transition-state theory on HSE06-D3(BJ)//r²SCAN+rVV10 predicts that the reaction O-H* + RuO4 → O-RuO3(OH)* at a full inhibitor layer of pivalic acid (bound by tBuCOOH + OH* → C5H9O2* + H2O; 2.8 per nm²), less one molecule per cell, on amorphous SiO2 with 4.1 OH per nm² (1.45 nm² cell, gas at 10 Pa) (remark: not checked against measurements; its electronic state is in doubt; one patch of a glass that a learned potential made; the product can fall back, so it assumes a further step that takes 1 s; the slab has a lower form; with estimated vibrations) has a log10 of the net turnover frequency in s⁻¹ at 150 °C, neglecting competing reactions of -21.4, a log10 of the net turnover frequency in s⁻¹ at 250 °C, neglecting competing reactions of -19.7 and a log10 of the net turnover frequency in s⁻¹ at 350 °C, neglecting competing reactions of -18.4.
transition-state theory on optB88-vdW//r²SCAN+rVV10 gives the reaction C5HF6O2* + H2O → Hhfac + OH* at a full inhibitor layer of hexafluoroacetylacetone (enol) (bound by Hhfac + NH2* → C5HO2F6* + NH3; 1.7 per nm²) on a-Si3N4 surface bearing 4.3 NH2 groups and 4.3 NH groups per nm² (supercell area 1.16 nm², p_gas = 10 Pa) (remark: r2SCAN+rVV10 missed its lab check on layers' densities and losses; its edge-sharing tetrahedra may be unusually reactive; one patch of a glass that a learned potential made; the slab has a lower form) a log10 of the net turnover frequency in s⁻¹ at 150 °C, neglecting competing reactions of -10.3, a log10 of the net turnover frequency in s⁻¹ at 250 °C, neglecting competing reactions of -8.3, a log10 of the net turnover frequency in s⁻¹ at 350 °C, neglecting competing reactions of -7.0 and a log10 of the net turnover frequency in s⁻¹ at 450 °C, neglecting competing reactions of -6.1.
transition-state theory on ωB97M-V//r²SCAN+rVV10 gives the reaction WF6 → WF5* + F* at a full inhibitor layer of acetic acid (bound by AcOH + OH* → C2H3O2* + H2O; 5.4 per nm²), less one molecule per cell, on a-Al2O3 with an OH site density of 7.2 sites/nm² (supercell area 1.11 nm², p_gas = 10 Pa) (remark: not checked against measurements; a higher saddle may lie on the way; a product has no bond to the surface, and might desorb; a surface atom is drawn up, over an unknown barrier; from a constrained structure, not a true saddle; one patch of a glass that a learned potential made; the reference layer relaxed to a lower form; the slab has a lower form; the top may be a constrained point on the way into the layer; with estimated vibrations) a log10 of the net turnover frequency in s⁻¹ at 250 °C, neglecting competing reactions of -21.3, a log10 of the net turnover frequency in s⁻¹ at 400 °C, neglecting competing reactions of -16.7 and a log10 of the net turnover frequency in s⁻¹ at 550 °C, neglecting competing reactions of -13.8.